crystal  space group  method  E_f [eV per atom]
Au1 Cu1 Ga2 Se2 Te2  C2  r2SCAN+rVV10  -0.3
Ag1 La1 O1 Se1  P4/nmm  DFT-r2SCAN  -2.2
Cu2 Hf1 Sn1  Fm-3m  DFT-r2SCAN  -0.1
Co4 Ga1 Mn3  R-3m  DFT-r2SCAN  -0.2
Dy4 Ge1 Te3  Cmmm  r2SCAN+rVV10  -1.5
Sr2PbO4-type Cd2SnO4  -  DFT-r2SCAN  -1.5
F6 Mg1 Ti1  R-3  DFT-r2SCAN  -3.8
Sb1 Se1 Y2  R-3m  r2SCAN+rVV10  -1.7
cristobalite-type BAsO4  I-4  DFT-r2SCAN  -1.8
K2 O3 Pb1  Cmc2_1  DFT-r2SCAN  -1.4
Rb2ZnGeTe4  I-42m  DFT-HSE06  -0.7
N6 Ta3 Zr1  Ia-3  DFT-r2SCAN  -1.4
C2 Nb1 Sn2 Ti3  P3m1  r2SCAN+rVV10  -0.8
MgVSi2O6  C2/c  DFT-r2SCAN  -2.9
Cu3PSe2S2  Pmn21  DFT-r2SCAN  -0.3
Li1 Mg15  P-6m2  DFT-r2SCAN  0.0